Calculated properties

| Compound | Case | Functional | Remark | Result |
|---|---|---|---|---|
| the reaction CH3NCH2* → CH3NCH* + H* on Co/Si-terminated CoSi2(110) | - | rev-vdW-DF2 | not checked against measurements | reaction energy E_rxn, non-interacting separate adsorbates 0.14 eV |
| HCHO* → CH2* + O* on Mo(110) already carrying 2.9 × 10¹⁴ (CH3)3CN/cm² | periodic surface cell of 1.75 square nanometres | optB88-vdW//rev-vdW-DF2 | not checked against measurements | reaction energy E_rxn, non-interacting separate adsorbates -1.75 eV |
| scission of surface-bound Al(CH3)3 into surface-bound Al(CH3)2 and CH3 on Rh(100) | - | optB88-vdW//rev-vdW-DF2 | this method puts whole depositions too far uphill | reaction energy E_rxn, non-interacting separate adsorbates -0.20 eV |
| β-Si3N4(10-10) with 4.5 NH2 and 4.5 NH per nm² | etch step (*N)2SiF2 + HF(g) + HF(g) → (*N)SiF3 + *NH + HF(g) (HF breaking the Si-N back bond, with a second HF as the proton's relay; once the site has reacted with 1 HF), 1.32 nm² cell | r2SCAN+rVV10 | not checked against measurements | ΣE(isolated products) − ΣE(isolated reactants) -1.12 eV; E(adsorbed products) − E(separated reactants) -1.68 eV; E_des of the gaseous product 0.56 eV |
| the reaction TiCp2* → Ti(cyclo[CCHCHCHCH])(Cp)* + H* on Si-terminated C49-TiSi2(021) (axes a < c < b) | - | r2SCAN+rVV10//rev-vdW-DF2 | this method puts whole depositions too far uphill; the surface itself rearranges | reaction energy E_rxn, non-interacting separate adsorbates -1.15 eV |
| conversion of adsorbed HCOOH to adsorbed COOH plus adsorbed hydrogen on Ru(0001) covered beforehand by 1.3 DMPD per nm² | 1.59 nm² cell, dmpd: 2,4-dimethylpentadienyl | optB88-vdW//rev-vdW-DF2 | not checked against measurements | reaction energy E_rxn, non-interacting separate adsorbates -0.59 eV |
| reaction Al(CH3CH(CH2)CH3)(acac)* → Al(acac)* + CH3CH(CH2)CH3* on Al-terminated NiAl(100) | acac: acetylacetonate | rev-vdW-DF2 | this method puts whole depositions too far uphill | reaction energy E_rxn, non-interacting separate adsorbates 0.40 eV |
| adsorbate-free InP(110) | etch step (*Cl)(*PCl)InCl2 → the surface without it + InCl3(g) (InCl3 leaving; once the site has reacted with 3 Cl2), in-plane supercell area: 1.47 nm2 | HSE06-D3(BJ)//r2SCAN+rVV10 | not checked against measurements; it's only for a move to another site | ΔE_rxn (to adsorbed products) 0.00 eV |
| dissociation of adsorbed CH3C(O)CHC(CH2)O into adsorbed CH3CCHC(CH2)O and O on Ni/Si-terminated NiSi(010) (b < a < c setting) | - | r2SCAN+rVV10//rev-vdW-DF2 | not checked against measurements | reaction energy E_rxn, non-interacting separate adsorbates -0.81 eV |
| CH3NH2* → CH3NH* + H* on Al/Ru-terminated RuAl(110) | - | r2SCAN+rVV10//rev-vdW-DF2 | not checked against measurements; the slab's lower magnetic state isn't used | reaction energy E_rxn, non-interacting separate adsorbates -0.31 eV |
| the reaction AlH(N(CH3)2)* → AlH* + N(CH3)2* on Al-terminated Ni2Al3(10-11) | - | RPBE//rev-vdW-DF2 | this method puts whole depositions too far uphill | reaction energy E_rxn, non-interacting separate adsorbates -0.34 eV |
| vitreous La2O3 | reaction La-O + HBr → La-Br + H-O of one molecule with one La-O bond, single reaction site chosen for low E_product, 2.36 Å bond, first shell of attacked La: 6 O, of leaving O: 3 La, θ at O = 105° and 114° relative to the bond | r2SCAN+rVV10 | this method missed its lab check on reaction energies; a learned potential made the glass; other bonds change too; the search is unsure in glasses with a metal; the molecule falls apart with no barrier; the attacked bond doesn't fully break | reaction energy relative to the gas-phase molecule and the pristine glass (negative = exothermic) -2.87 eV |
| *BHF → *BF + *H over Ir(100) | - | rev-vdW-DF2 | not checked against measurements | reaction energy E_rxn, non-interacting separate adsorbates -1.71 eV |
| otherwise clean GaP(110) | reaction H* + H* → H2(g) (recombinative desorption) at two bonded surface atoms (Ga-H and P-H), computational cell spanning 1.25 nm^2 | rev-vdW-DF2//r2SCAN+rVV10 | not checked against measurements; a state may be no true minimum | ΔE_rxn to the adsorbed products, prior to product desorption 0.31 eV; ΔE_des (gaseous product) 0.07 eV |
| the reaction cyclo[C(CH3)(SiI2)CHCHCHCH]* → cyclo[C(CH3)(SiI)CHCHCHCH]* + I* on Si-terminated HfSi(210) (axes b < c < a) | - | optB88-vdW//rev-vdW-DF2 | not checked against measurements | reaction energy E_rxn, non-interacting separate adsorbates -0.31 eV |
| hydroxylated α-cristobalite SiO2(101) (single silanols, 4.9 OH/nm²) | reaction O-SiHCl2* + OH → O-SiCl2* + H2O (hydrogen abstraction by a radical; following O-H* + SiHCl3 → O-SiHCl2* + HCl; the grafted Si is bonded to one O of the surface), computational cell spanning 1.63 nm^2 | rev-vdW-DF2//r2SCAN+rVV10 | not checked against measurements | final-state energy with the by-product desorbed, referenced to the isolated reactants -1.41 eV; ΔE_rxn from separated reactants to products still adsorbed on the surface -1.82 eV; ΔE_des (gaseous product) 0.41 eV |
| vitreous Si4O5N2 | reaction Si-N + HCl → Si-Cl + H-N of one molecule with one Si-N bond, local geometry of one site selected for a low transition state: Si–N 1.62 Å, Si–N–Si 142°, 4 N nearest neighbours at the attacked Si, 2 Si at the leaving N | rev-vdW-DF2 on r2SCAN+rVV10 geometries | the same calculation in r2SCAN+rVV10 missed its lab check on reaction energies; a learned potential made the glass; the attacked bond doesn't fully break | reaction energy relative to the gas-phase molecule and the pristine glass (negative = exothermic) -0.88 eV |
| CH3CCH* → CH3CC* + H* on Si/Ti-terminated Ti5Si3(0001) | - | RPBE//rev-vdW-DF2 | not checked against measurements; the program warned about an electronic state | reaction energy E_rxn, non-interacting separate adsorbates -0.52 eV |
| reaction cyclo[CH(SiI)CHCHCHCH]* → (Cp)* + SiI* on Si-terminated ZrSi2(021) (axes c < a < b) | - | r2SCAN+rVV10//rev-vdW-DF2 | not checked against measurements | reaction energy E_rxn, non-interacting separate adsorbates -0.55 eV |
| fluorinated (111) facet of bixbyite-phase In2O3 with 3.4 bridge-bonded F per nm² | etch step *InF + *O + HF(g) + HF(g) → *InF-F + *O-H + HF(g) (HF splitting its H-F bond over InF and O, with a second HF as the proton's relay), at a site with one In that starts bonded to O at 2.15, O at 2.16, O at 2.20, O at 2.25, O at 2.27 and F at 2.28 Å, 1.78 nm² cell | r2SCAN+rVV10 | not checked against measurements | ΣE(isolated products) − ΣE(isolated reactants) -1.19 eV |
| reaction NiCl2* + Si* → NiCl* + SiCl* on the Ni(111) surface | - | RPBE//rev-vdW-DF2 | this method puts whole depositions too far uphill | reaction energy E_rxn, non-interacting separate adsorbates -0.27 eV |
| adsorbate-free GaAs(110) | etch step *AsH2 + *AsH → *As + AsH3(g) (AsH3 forming from AsH2 and a neighbouring AsH; once the site has reacted with 3 HF), lateral cell size: 1.35 nm² | RPBE//r2SCAN+rVV10 | not checked against measurements; the initial surface may have a lower form; the product's form varies between like surfaces; the reference surface relaxed to a lower form | ΔEr (final state: separated products) 0.17 eV; ΔE_rxn to the adsorbed (pre-desorption) products -0.15 eV |
| reaction AlCpCl* → AlCl* + (Cp)* on Al/Cu-terminated θ-CuAl2(101) | - | rev-vdW-DF2 | this method puts whole depositions too far uphill | reaction energy E_rxn, non-interacting separate adsorbates 0.10 eV |
| Si(100)-(2×1), with one F on each dimer atom | etch step (*O)(*Si)(*SiF)SiF + F2(g) → (*O)(*SiF)SiF2 + *SiF (F2 breaking the Si-Si back bond; O inserted in one of its back bonds), 1.18 nm² cell | rev-vdW-DF2//r2SCAN+rVV10 | not checked against measurements | ΔE (separated reactants → product) -7.36 eV |